1. TaSn$_2$Pt$_2$Se$_{10}$ (tantalum tin platinum selenide) (space group P$\bar{3}$m1, #164), neutral F interstitial (F$_\text{i}$), 45-atom supercell: BEEF-vdW density of states within about 0.4 eV of the Fermi energy 0.182 states/eV per atom
2. Au5AgGa (space group P4/mmm), Al substituting for Ga, 1 in 4: PBEsol density of states within about 0.4 eV of the Fermi energy 0.302 states/eV per atom